{"compound": "Cs2OsO2F4", "space_group": "C2/m", "method": "vdW-DF-cx", "remark": "doubtful: it includes the strain energy of another functional's geometry", "heat of formation [eV atom⁻¹]": -2.27}
{"compound": "FeCoSi", "space_group": "Pnma", "method": "DFT-HSE06", "remark": "doubtful: it includes the strain energy of another functional's geometry", "heat of formation [eV atom⁻¹]": -0.15}
{"compound": "In3Ga2P4Sb", "space_group": "Cm", "method": "DFT-r2SCAN", "heat of formation [eV atom⁻¹]": -0.36}
{"compound": "PuTa2Rh9", "space_group": "P-3m1", "method": "DFT-PBEsol", "heat of formation [eV atom⁻¹]": -0.55}
{"compound": "MnPt7Si2", "space_group": "I4/mmm", "method": "DFT-HSE06", "remark": "not the ground state; doubtful: it includes the strain energy of another functional's geometry", "heat of formation [eV atom⁻¹]": -0.79}
{"compound": "Hf2GaC", "space_group": "P63/mmc", "method": "DFT-PBEsol", "heat of formation [eV atom⁻¹]": -0.81}
{"compound": "YCu3P2", "space_group": "P-3m1", "method": "DFT-r2SCAN", "heat of formation [eV atom⁻¹]": -0.65}
{"compound": "Ti2MnSeS5", "space_group": "Cm", "method": "rVV10", "heat of formation [eV atom⁻¹]": -1.14}
{"compound": "Hf4N", "space_group": "Cmmm", "method": "DFT-PBEsol", "heat of formation [eV atom⁻¹]": -0.78}
{"compound": "Co2ZnAl3", "space_group": "P4/mmm", "method": "DFT (LDA)", "remark": "doubtful: it includes the strain energy of another functional's geometry", "heat of formation [eV atom⁻¹]": -0.38}
{"compound": "Al2SeSTe", "space_group": "Cc", "method": "MS0", "heat of formation [eV atom⁻¹]": -0.92}
{"compound": "YTiSi2O7", "space_group": "C2", "method": "DFT-PBEsol", "heat of formation [eV atom⁻¹]": -3.06}
{"compound": "Cs3AlGa2Bi3H3", "space_group": "R3", "method": "DFT (LDA)", "remark": "doubtful: it includes the strain energy of another functional's geometry", "heat of formation [eV atom⁻¹]": -0.33}
{"compound": "MgLa2Zn", "space_group": "Fm-3m", "method": "DFT-HSE06", "remark": "doubtful: it includes the strain energy of another functional's geometry", "heat of formation [eV atom⁻¹]": -0.22}
{"compound": "AlVO4", "space_group": "Fd-3m", "method": "DFT-PBEsol", "heat of formation [eV atom⁻¹]": -2.45}
{"compound": "LiAgCu16", "space_group": "C2/m", "method": "DFT-HSE06", "heat of formation [eV atom⁻¹]": 0.01}
{"compound": "Ga2TeSe", "space_group": "P2/m", "method": "r2SCAN+D3(BJ)", "heat of formation [eV atom⁻¹]": -0.53}
{"compound": "MgAu7Al2", "space_group": "I4/mmm", "method": "PET-MAD-S 1.6 (machine-learned potential)", "heat of formation [eV atom⁻¹]": -0.34}
{"compound": "PdGa3", "space_group": "Cmcm", "method": "MS1", "remark": "doubtful: it includes the strain energy of another functional's geometry", "heat of formation [eV atom⁻¹]": -0.39}
{"compound": "Hf4TaN4", "space_group": "I4/m", "method": "PET-OMat-S (machine-learned potential)", "heat of formation [eV atom⁻¹]": -1.54}
{"compound": "LaIr2B2C", "space_group": "I4/mmm", "method": "rev-vdW-DF2", "remark": "doubtful: it includes the strain energy of another functional's geometry", "heat of formation [eV atom⁻¹]": -0.60}
{"compound": "PdTa2S4Se2", "space_group": "C2/m", "method": "rev-vdW-DF2", "heat of formation [eV atom⁻¹]": -0.90}
{"compound": "MnAg4Au4Cu2", "space_group": "Cm", "method": "MACE-MPA-0 (machine-learned potential)", "heat of formation [eV atom⁻¹]": -0.01}
{"compound": "Ba4N4ClF", "space_group": "C2", "method": "PET-MAD-S 1.6 (machine-learned potential)", "heat of formation [eV atom⁻¹]": -1.59}
{"compound": "HfZrTaTe6", "space_group": "Cm", "method": "SevenNet-0 (machine-learned potential)", "remark": "doubtful: it includes the strain energy of another functional's geometry", "heat of formation [eV atom⁻¹]": -0.69}
{"compound": "Zn4Se2STe", "space_group": "I-42m", "method": "DFT-PBEsol", "heat of formation [eV atom⁻¹]": -0.62}
{"compound": "HfSn2PtSe8", "space_group": "Cm", "system": "isolated sheet, 1-layer", "method": "r2SCAN+rVV10", "remark": "doubtful: it includes the strain energy of another functional's geometry", "heat of formation [eV atom⁻¹]": -0.63}
{"compound": "Ca4Ir", "space_group": "I41/amd", "method": "vdW-DF", "remark": "doubtful: it includes the strain energy of another functional's geometry", "heat of formation [eV atom⁻¹]": -0.34}
{"compound": "Cr3GaC", "space_group": "Cmcm", "method": "DFT-PBEsol", "heat of formation [eV atom⁻¹]": -0.09}
{"compound": "V2Se3SH2", "space_group": "Pm", "method": "vdW-DF2", "heat of formation [eV atom⁻¹]": -0.45}
{"compound": "AsP", "space_group": "C2/m", "system": "isolated sheet, 1-layer", "method": "mBEEF", "remark": "doubtful: it includes the strain energy of another functional's geometry", "heat of formation [eV atom⁻¹]": 0.02}
{"compound": "Sr2MgNiIn6", "space_group": "P-3m1", "method": "DFT-PBEsol", "heat of formation [eV atom⁻¹]": -0.31}